First-principles data

| Crystal | Space group | System | Functional | Remark | Result |
|---|---|---|---|---|---|
| cubic Cs2MnBr6 | Fm-3m | - | PBEsol | without LO-TO splitting | highest Γ-point phonon frequency 262 1/cm |
| Zr3Rh2NiGa3 | P-62m | (10-10) surface, 6.2 Å film | BEEF-vdW | doubtful: it includes the strain energy of another functional's geometry | E_surf 1.96 J m-2 |
| monoclinic Cd2Hg2SiGeSe8 | C2 | - | MGGAC | - | hole eff. mass (directional harmonic avg.) 0.894 m₀ |
| alpha2-trititanium aluminide | - | neutral interstitial N atom, aluminum-rich, 24 atoms/cell | PET-OMat-S (machine-learned potential) | - | defect formation enthalpy ΔHf -3.94 eV |